Task: estimate the ωB97M-V/SMD//B3LYP-D4 result for the cleavage of the Si–Si bond in the Si cluster model Si(OH)$_3$-SiH(SiH$_3$)$_2$ by HF in water (3 additional explicit water molecules, 1 M etchant, associative mechanism) (remark: this method missed its lab check).
Answer: gas-phase electronic part of the Gibbs energy barrier at 25 °C 13.9 kJ/mol, continuum solvation part of the Gibbs energy barrier at 25 °C -18.7 kJ/mol, zero-point part of the Gibbs energy barrier at 25 °C 11.9 kJ/mol, thermal enthalpy part of the Gibbs energy barrier at 25 °C -2.3 kJ/mol and entropic (-TΔS) part of the Gibbs energy barrier at 25 °C 56.2 kJ/mol

Q: What does BEEF-vdW on rev-vdW-DF2 geometries give for an ordered monolayer of the thiol C8H18S (R-SH → RS* + ½ H2, R = octyl) on bare θ-TaN(0001), ending in Ta (3.84 molecules per nm², 2 per cell) (remark: not checked against measurements; the uncoated surface has a lower, rebuilt form)?
A: The reaction energy per molecule (from the uncoated surface and the gas, negative if favourable) is -2.94 eV.

Task: estimate the HSE06 on r2SCAN+rVV10 geometries result for Y-W co-doped m-ZrO$_2$ (P21/c), 12.5 cat% Y and 6.25 cat% W (fully relaxed, single Zr$_{26}$Y$_4$W$_2$O$_{64}$ SQS) (remark: not checked against measurements).
Answer: energy relative to the polar Pca21 phase -50.3 meV per formula unit

Task: estimate the r2SCAN+rVV10 result for a neutral Be atom on Ga's site in GaSb(110) clean surface (1.58 nm² supercell).
Answer: Bader charge of the Be atom (in the top atomic layer) 1.46 e, Bader charge of the Be atom (in the second atomic layer) 1.45 e, Bader charge of the Be atom (in the third atomic layer) 1.46 e, Bader charge of the Be atom (in the fourth atomic layer) 1.47 e and Bader charge of the Be atom (in the sixth atomic layer) 1.47 e

Q: What does HSE06-D3(BJ)//r2SCAN+rVV10 with a ωB97M-V cluster correction give for the reaction SiHCl3(g) → SiHCl2* + Cl* (dissociative adsorption; SiHCl2 goes to the Ge atom and Cl to the Sn atom) at the two atoms of one dimer (bare Ge and bare Sn) on otherwise H-saturated Ge(001)(2×1) (2.56 nm² supercell) (remark: not checked against measurements)?
A: The adsorption energy before reaction (negative if bound) is -0.60 eV and the reaction energy (from the separated reactants to the product) is -1.64 eV.

Q: What does harmonic transition-state theory on RPBE//rev-vdW-DF2 give for the bond-breaking step CH$_3$CH(CH$_3$)OH* → CH$_3$C(CH$_3$)OH* + hydrogen adatom on ruthenium (0001) with a preadsorbed CO density of 9.8 nm⁻² (supercell area of 1.02 nm²) (remark: the barrier may be too high, as the path starts above the reactants' lowest state; the barrier may be too low, as DFT didn't follow the whole path; any barrier to entering the layer is left out; may be too fast, as any rise to the separated fragments isn't counted)?
A: The log10 of the reaction probability per collision from the gas (300 °C, if the layer doesn't block it) is -20.4.

Task: estimate the LAK on r2SCAN geometries result for heavily Mn-doped ZnO (P6₃mc) at a doping level of 5.9×10²⁰ cm⁻³ (1.39% of Zn replaced) (neutral dopants in a periodic supercell, undoped r2SCAN lattice parameters, without SOC) (remark: not checked against measurements).
Answer: theoretical mean energy of the lowest majority-spin Mn d level in the gap (above the valence band edge) 0.080 eV, theoretical bottom of the lowest majority-spin Mn d level in the gap (above the valence band edge) 0.07 eV, theoretical top of the lowest majority-spin Mn d level in the gap (above the valence band edge) 0.090 eV, filling of the lowest majority-spin Mn d level in the gap 100 % and share on Mn of the lowest majority-spin Mn d level in the gap 64 %

Task: estimate the rev-vdW-DF2 result for the reaction C2H5* → CH3CH* + H* on Al/Cu-terminated θ-CuAl2(101) (remark: not checked against measurements).
Answer: reaction energy (each species adsorbed separately) 0.55 eV

Q: What does HSE06 give for the point defect O$_\text{i}$ in periclase (magnesium oxide) (M$_{tot}$ = 1 μ_B at q = +1, M$_{tot}$ = 0 μ_B at q = 0) (remark: from an extrapolated curve; such values missed their lab check)?
A: The relaxation energy (charge +1, from the geometry of charge 0) is 1.09 eV and the Huang Rhys factor (charge +1, from the geometry of charge 0) is 19.

Q: What does DD-PBE0 on HSE06 geometries give for the (C$_\text{O}$ + Sc$_\text{Hf}$) complex in polar orthorhombic hafnium oxide (Pca2$_1$) (charge 0, spin 1/2, on the O site with 3 Hf at a mean 2.10 Å, about C1 symmetry, nucleus: Hf with 6 O at 2.08 to 2.31 Å and 1 C at 2.35 Å, 2.35 Å from the atom with the most spin) (remark: this charge is never the stable one; the electron may be partly the host's own)?
A: The net spin on the atom (in its Voronoi cell) is 0.059 electrons.

Task: estimate the DD-PBE0 on HSE06 geometries result for the (Ge$_\text{Ga}$ + Mn$_\text{Ga}$) complex in wurtzite gallium nitride (P6$_3$mc) (charge 0, spin 5/2, about C1 symmetry, nucleus: Ga with 4 N at 1.89 to 2.01 Å, 3.18 Å from the atom with the most spin).
Answer: quadrupole coupling eQVzz/h of ⁶⁹Ga 19.0 MHz and net spin on the atom (in its Voronoi cell) 0.011 electrons

Q: What does LAK on r2SCAN geometries give for an In atom (bonded to 5 O at 2.05 to 2.45 Å) in a-In-Ga-O (cation ratio In:Ga = 1:2) (non-defective cell, melt-quench realization 8) (remark: such values missed their lab check, which had only other elements; a learned potential made the glass)?
A: The quadrupole coupling C_Q of ¹¹⁵In is -336 MHz.

Q: What does PBEsol give for randomly placed Ti atoms on W sites in W (Im-3m) (3.0 per 100 lattice sites)?
A: The typical distance from Ti to the nearest Ti is 5.35 Å, the typical distance from Ti to the nearest W is 2.72 Å and the typical distance from W to the nearest W is 2.71 Å.

Q: What does r²SCAN give for the point defect Na$_\text{Zr}$ in cubic zirconium carbide (Fm$\bar{3}$m) (remark: not checked against measurements)?
A: The solution energy (against bulk Na and bulk Zr) is 7.18 eV.

Task: estimate the PBEsol result for rock salt GaN with Mg on 12.5% of the cation sites and Ge on 12.5% of the cation sites (stress-free, one quasi-random Ga36Mg6Ge6N48 cell) (remark: the same calculation in HSE06 missed its lab check).
Answer: theoretical band gap (counting any defect levels) 0.8 eV

Q: What does PBEsol at r2SCAN's lattice give for the (P$_\text{Si}$ + F$_\text{i}$) complex in zinc-blende SiGe (an ordered alloy, charge 0, Cs symmetry, local vibrational mode: the 2nd highest of 7, mostly of atoms other than the defect's F and P)?
A: The harmonic wavenumber (64-site cell, one k-point) is 419 cm-1.